1. Gd2Au5Al10Si2 (space group I4/mmm): r²SCAN normalized volume derivative of the magnetic moment, (V/M)(dM/dV) 0.04, bulk modulus B 112 GPa
2. Y3Ir (space group Cmcm): r²SCAN normalized volume derivative of the magnetic moment, (V/M)(dM/dV) 0.91, bulk modulus B 51.9 GPa
3. Mn2VAl (space group P4/mmm): r²SCAN normalized volume derivative of the magnetic moment, (V/M)(dM/dV) 0.96, bulk modulus B 108 GPa
4. MnFeB2 (space group Pmc2_1): r²SCAN normalized volume derivative of the magnetic moment, (V/M)(dM/dV) 1.89, bulk modulus B 192 GPa
5. Y2RhSi2 (space group C2/m): r²SCAN normalized volume derivative of the magnetic moment, (V/M)(dM/dV) 0.09, bulk modulus B 109 GPa
6. Ba4Ru3NbO12 (space group R-3m): r²SCAN normalized volume derivative of the magnetic moment, (V/M)(dM/dV) 1.12, bulk modulus B 137 GPa
7. Ta2VMn (space group P4/mmm): r²SCAN normalized volume derivative of the magnetic moment, (V/M)(dM/dV) 8.05, bulk modulus B 196 GPa
8. Fe2Ga2S5 (space group P6_3/mmc): r2SCAN+rVV10 normalized volume derivative of the magnetic moment, (V/M)(dM/dV) 0.17, bulk modulus B 45.1 GPa
9. Sc2Ni2Rh4C (space group I4/mmm): r²SCAN normalized volume derivative of the magnetic moment, (V/M)(dM/dV) 1.15, bulk modulus B 203 GPa
10. Hf2V3Fe (space group R-3m): r²SCAN normalized volume derivative of the magnetic moment, (V/M)(dM/dV) 9.21, bulk modulus B 115 GPa
11. VAgAl2 (space group P4/mmm): r²SCAN normalized volume derivative of the magnetic moment, (V/M)(dM/dV) 8.15, bulk modulus B 118 GPa
12. W2Co9Ni (space group P4/mmm): r²SCAN normalized volume derivative of the magnetic moment, (V/M)(dM/dV) 1.31, bulk modulus B 257 GPa
13. Fe4AuAl5 (space group P4/mmm): r²SCAN normalized volume derivative of the magnetic moment, (V/M)(dM/dV) 2.22, bulk modulus B 121 GPa
14. Sc4TiCu5 (space group P4/mmm): r²SCAN normalized volume derivative of the magnetic moment, (V/M)(dM/dV) 0.75, bulk modulus B 102 GPa
15. CrZnAl2 (space group I-4m2): r²SCAN normalized volume derivative of the magnetic moment, (V/M)(dM/dV) 1.17, bulk modulus B 93.3 GPa
16. MnFe3 (space group I4/mmm): r²SCAN normalized volume derivative of the magnetic moment, (V/M)(dM/dV) 0.47, bulk modulus B 146 GPa
17. Ti2Ir2GaAl (space group P-6m2): r²SCAN normalized volume derivative of the magnetic moment, (V/M)(dM/dV) 2.70, bulk modulus B 185 GPa
18. Sc12C5N (space group C2/m): r²SCAN normalized volume derivative of the magnetic moment, (V/M)(dM/dV) 1.14, bulk modulus B 85.1 GPa
19. CrGe2 (space group Pnma): r²SCAN normalized volume derivative of the magnetic moment, (V/M)(dM/dV) 1.96, bulk modulus B 77.3 GPa
20. Ti5In2 (space group C2/m): r²SCAN normalized volume derivative of the magnetic moment, (V/M)(dM/dV) 2.57, bulk modulus B 101 GPa
21. Y2AlGe (space group Amm2): r²SCAN normalized volume derivative of the magnetic moment, (V/M)(dM/dV) -0.40, bulk modulus B 76.3 GPa
22. Sc12MgAl3 (space group P4/mmm): r²SCAN normalized volume derivative of the magnetic moment, (V/M)(dM/dV) 0.58, bulk modulus B 61.5 GPa
23. FeCo2AlC (space group P4/mmm): r²SCAN normalized volume derivative of the magnetic moment, (V/M)(dM/dV) 2.72, bulk modulus B 202 GPa
24. Sc6Co5Ni (space group Cmmm): r²SCAN normalized volume derivative of the magnetic moment, (V/M)(dM/dV) 1.94, bulk modulus B 102 GPa
25. MnS5F (space group P1): r2SCAN+rVV10 normalized volume derivative of the magnetic moment, (V/M)(dM/dV) 0.17, bulk modulus B 24.6 GPa
26. LaYFe2Si2 (space group P4mm): r²SCAN normalized volume derivative of the magnetic moment, (V/M)(dM/dV) 0.86, bulk modulus B 71.7 GPa
27. Hf3NbAl2 (space group P-3m1): r²SCAN normalized volume derivative of the magnetic moment, (V/M)(dM/dV) 3.45, bulk modulus B 126 GPa
28. Ni2Pt3Ag (space group P4/mmm): r²SCAN normalized volume derivative of the magnetic moment, (V/M)(dM/dV) 0.85, bulk modulus B 202 GPa
29. La4Co4Ga (space group C2/m): r²SCAN normalized volume derivative of the magnetic moment, (V/M)(dM/dV) 1.56, bulk modulus B 49.3 GPa
30. Sc5In4Ga (space group P4/mmm): r²SCAN normalized volume derivative of the magnetic moment, (V/M)(dM/dV) 0.61, bulk modulus B 73.7 GPa
31. Sr2MnAlSe5 (space group Cmc2_1): r2SCAN+rVV10 normalized volume derivative of the magnetic moment, (V/M)(dM/dV) 0.31, bulk modulus B 45.7 GPa
32. VCr2Ge (space group Ama2): r²SCAN normalized volume derivative of the magnetic moment, (V/M)(dM/dV) 7.11, bulk modulus B 115 GPa